First-principles data

- cubic LaCu3O4 (Pm-3n), at 12 GPa: mBEEF density of states within about 0.4 eV of the Fermi energy 0.387 states/eV per atom
- tetragonal TaO2 (I41/a), +3% shear deformation between [110] and [001]: DFT (PBEsol) electron effective mass m* 1.53 m_0
- trigonal BeCdHgSe3 (P3m1): MACE-MPA-0 (machine-learned potential) ΔE_f -0.42 eV atom⁻¹
- tetragonal Ti2Co3Al (P4/mmm): TM magnetization M 0.35 μB per atom